DFT results

compound; space group; case; method; remark; core-level Ga 2p binding-energy shift (relative to the same site in the perfect crystal) [eV]; core-level Ga 2p binding-energy shift (relative to the mean over Ga's sites in the perfect crystal) [eV]
beta-Ga2O3; C2/m; vacancy of O, charge 0, on the O site with 3 Ga at 1.84 to 1.94 Å, atom: Ga with 5 O at 1.90 to 2.03 Å, 2.1 Å from the defect; PBEsol ΔSCF on r2SCAN geometries; such values missed their lab check, which had only other elements; 0.29; 0.22